Computed values

## hydroxylated wz-ZnO(0001) (5.6 μ-OH nm⁻²), Ga atom (in C4H10Ga; bonded to 2 C, and to 2 O of the surface) of reacted GaEt3 (split into C4H10Ga (on O) and C2H5 (on Zn)), coverage 0.92 per nm²
HSE06 ΔSCF on r2SCAN+rVV10 geometries results
remark: not checked against measurements; the slab has an unscreened polarization field; other products may be lower
Ga 2p3/2 core-level shift (CLS) vs. gas-phase TEGa Ga bonded to 3 C: -2.99 eV

## HfB₂ in P6/mmm, one Cl atom captured by the B monovacancy
PBEsol on rescaled r2SCAN geometries results
remark: not checked against measurements
log₁₀ c_v for 50% Cl trapping at 100 °C (c_v in vacancies per host atom): -86.2
log₁₀ c_v for 50% Cl trapping at 400 °C (c_v in vacancies per host atom): -48.1
log₁₀ c_v for 50% Cl trapping at 800 °C (c_v in vacancies per host atom): -30.4